DFT results

| Compound | Case | Method | Remark | Energy required to push the molecule through the adsorbed layer, relative to the gas [eV] |
|---|---|---|---|---|
| AlH(CH3)2(ads) on (Al,Sc)-terminated Al3Sc(111) with CH3(ads) already present at 8.6 nm⁻² | cell cross-section 1.16 nm^2 | rev-vdW-DF2 | a rough estimate, and no saddle; the path's top lies elsewhere | 0.52 |
| H2 adsorbed on Ru/Si-terminated CsCl-type RuSi(110) precovered with 15.4 F per nm² | 0.97 nm² cell | optB88-vdW//rev-vdW-DF2 | the layer has a lower arrangement that the search missed; the search may have missed a lower arrangement of the layer; may include a further rebuilding of the surface; the layer is metastable; a rough estimate, and no saddle | 1.04 |
| SiH4 on Si-terminated TaSi2(10-12) with 6.5 I atoms per nm² preadsorbed | cell cross-section 1.53 nm^2 | rev-vdW-DF2 | the search may have missed a lower arrangement of the layer; a rough estimate, and no saddle; the path's top lies elsewhere | 1.34 |
| Ni(CO)4 on Ni-terminated δ-Ni2Si(100) (b < a < c setting) with 5.7 CH3 nm⁻² preadsorbed | cell cross-section 1.05 nm^2 | optB88-vdW//rev-vdW-DF2 | a rough estimate, and no saddle; the path's top lies elsewhere | 0.22 |
| TaI5/Al3Ta(110) (Al termination, CH3CH(CH2)CH3 precoverage 3.6 nm⁻²) | cell cross-section 1.4 nm^2 | rev-vdW-DF2 | a rough estimate, and no saddle | 1.62 |
| H2 on Al/Rh-terminated RhAl(110) with 4.9 preadsorbed I atoms/nm² | cell cross-section 1.01 nm^2 | r2SCAN+rVV10//rev-vdW-DF2 | a rough estimate, and no saddle | 0.24 |
| MoOF4 adsorbed on Mo(110) precovered with 10.7 CO per nm² | 1.12 nm² cell | optB88-vdW//rev-vdW-DF2 | a rough estimate, and no saddle; the path's top lies elsewhere | 0.35 |